Simulation summary

Within r²SCAN, AgLa3S7Sn in P63, #173 (remark: signs depend on the cell's orientation) is found to have an electro-optic tensor element r13 of 0.60 pm/V, an electro-optic tensor element r51 of -0.47 pm/V, an electro-optic tensor element r33 of -0.44 pm/V and an electro-optic tensor element r41 of 0.08 pm/V.
NbO4Sb in Pna21, #33 was studied in r²SCAN (remark: signs depend on the cell's orientation), where its electro-optic tensor element r13 equals 15.7 pm/V, its electro-optic tensor element r23 equals -13.1 pm/V, its electro-optic tensor element r33 equals -12.0 pm/V, its electro-optic tensor element r51 equals 5.03 pm/V and its electro-optic tensor element r42 equals -1.75 pm/V.
Na3VO3S in R3c was studied in r²SCAN (remark: signs depend on the cell's orientation), where its electro-optic tensor element r13 equals 2.04 pm/V, its electro-optic tensor element r51 equals 1.58 pm/V, its electro-optic tensor element r33 equals -1.20 pm/V and its electro-optic tensor element r22 equals 0.47 pm/V.
BaO4SiSr in P212121, #19 was studied in r²SCAN (remark: signs depend on the cell's orientation), where its electro-optic tensor element r63 equals 0.43 pm/V, its electro-optic tensor element r52 equals 0.21 pm/V and its electro-optic tensor element r41 equals 0.09 pm/V.
BeS2Zn in Cm, #8 was studied in r²SCAN (remark: signs depend on the cell's orientation), where its electro-optic tensor element r11 equals -0.84 pm/V, its electro-optic tensor element r42 equals 0.65 pm/V, its electro-optic tensor element r31 equals 0.52 pm/V, its electro-optic tensor element r33 equals -0.51 pm/V, its electro-optic tensor element r23 equals 0.49 pm/V and its electro-optic tensor element r53 equals 0.47 pm/V.
AgTaP2O6(P2O7) in P212121 was studied in r²SCAN (remark: signs depend on the cell's orientation), where its electro-optic tensor element r52 equals 1.21 pm/V, its electro-optic tensor element r63 equals -1.03 pm/V and its electro-optic tensor element r41 equals 0.48 pm/V.
Ag2BaGeS2Se2 in C2, #5 was studied in r2SCAN and r2SCAN+rVV10 (remark: signs depend on the cell's orientation), where its electro-optic tensor element r22 equals -0.56 pm/V and its electro-optic tensor element r52 equals -0.13 pm/V.
Cu2ZnSiSe4 (copper zinc silicon selenide) in Pmn21, #31 was studied in r²SCAN (remark: signs depend on the cell's orientation), where its electro-optic tensor element r33 equals -2.94 pm/V, its electro-optic tensor element r23 equals 1.28 pm/V, its electro-optic tensor element r42 equals 0.91 pm/V, its electro-optic tensor element r51 equals 0.47 pm/V and its electro-optic tensor element r13 equals 0.39 pm/V.
Within r2SCAN and r2SCAN+rVV10, GaLaSe2 in Pm, #6 (remark: signs depend on the cell's orientation) is found to have an electro-optic tensor element r11 of 6.19 pm/V, an electro-optic tensor element r33 of 5.49 pm/V, an electro-optic tensor element r62 of 4.82 pm/V, an electro-optic tensor element r21 of 2.32 pm/V, an electro-optic tensor element r13 of -1.40 pm/V and an electro-optic tensor element r23 of -1.06 pm/V.
ordered AgTe0.5SeS0.5 in Cc, #9 was studied in r2SCAN and r2SCAN+rVV10 (remark: signs depend on the cell's orientation), where its electro-optic tensor element r33 equals -19.1 pm/V, its electro-optic tensor element r31 equals 12.6 pm/V, its electro-optic tensor element r23 equals -9.41 pm/V, its electro-optic tensor element r13 equals -9.40 pm/V, its electro-optic tensor element r53 equals 7.81 pm/V and its electro-optic tensor element r42 equals -7.24 pm/V.
ordered In0.5Al0.5PS4 in P222, #16 was studied in r2SCAN and r2SCAN+rVV10 (remark: signs depend on the cell's orientation), where its electro-optic tensor element r41 equals -2.62 pm/V, its electro-optic tensor element r52 equals -1.09 pm/V and its electro-optic tensor element r63 equals -1.04 pm/V.
Within r²SCAN, BeHgS2 in Pna21, #33 (remark: signs depend on the cell's orientation) is found to have an electro-optic tensor element r33 of 6.07 pm/V, an electro-optic tensor element r23 of -4.27 pm/V, an electro-optic tensor element r42 of -2.61 pm/V, an electro-optic tensor element r51 of -2.60 pm/V and an electro-optic tensor element r13 of -1.51 pm/V.